Computed values

α-cristobalite GeO2, V_Ge^{0}, O-rich limit, 24-atom supercell
functional: HSE
remark: doubtful: it includes the strain energy of another functional's geometry
ΔE_f: 7.4 eV